We ran r2SCAN on a (100)-oriented surface of HgLi8 in I4/mmm and found that its work function φ is 2.92 eV.
When a (11-20)-oriented surface of Nb5Ge3B in P63/mcm is calculated with r2SCAN, the work function φ is 4.48 eV.
We ran r2SCAN+rVV10 on a (001)-oriented surface of Zr3As in P42/n and found that its work function φ is 3.85 eV.
We ran r2SCAN on a (201)-oriented surface of ZnNiY in Pnma (ISPIN = 1) and found that its work function φ is 3.61 eV.
When the (041) surface of Zr2Cu2Si3 in Cmcm is calculated with r2SCAN, the work function φ is 3.82 eV.
When a (100)-oriented surface of PdNi2Hf2 in P4/mbm (ISPIN = 1) is calculated with r2SCAN, the work function φ is 4.30 eV.
We ran r2SCAN on a (21-30)-oriented surface of Ni3Ti2Si in P63/mmc and found that its work function φ is 4.21 eV.
We ran r2SCAN on a (10-14)-oriented surface of Zn2Y3Li in P-3m1 and found that its work function φ is 3.50 eV.
When a (10-14)-oriented surface of ThCeN2 in R-3m is calculated with r2SCAN+rVV10, the work function φ is 2.27 eV.
When a (130)-oriented surface of BeHf4N2 in Cmcm is calculated with r2SCAN, the work function φ is 3.74 eV.
We ran r2SCAN on a (01-12)-oriented surface of AlGa2Fe6 in P-3m1 and found that its work function φ is 4.28 eV.
We ran r2SCAN+rVV10 on a (101)-oriented surface of BeZr3P2 in Pnma and found that its work function φ is 3.48 eV.